{"formula": "wurtzite BeO", "sg": "P63mc", "xc": "revPBE+D3(BJ)", "effective mass of electrons [m_0]": 0.53}
{"formula": "orthorhombic Cd2HgSTe2", "sg": "Imm2", "case": "+0.8% [001] uniaxial strain", "xc": "Stillinger-Weber (force field)", "elastic strain energy [meV atom⁻¹]": 0.259, "uniaxial tensile stress (negative in compression) [GPa]": 0.343}
{"formula": "InGa2Al3N6", "sg": "Cm", "case": "+1% uniaxial strain along [001]", "xc": "HSE06@PBE", "calculated lowest direct band-gap energy E_dir [eV]": 3.158}
{"formula": "AlTaO4", "sg": "P1", "case": "Cm order with 62% unlike pairs", "xc": "DFT (PBE)", "theoretical density [g/cm³]": 5.890, "average distance from each atom to its closest neighbor [Å]": 1.822, "observed": "AlTaO4 (alumotantite, Pbcn): density 7.47 g/cm³"}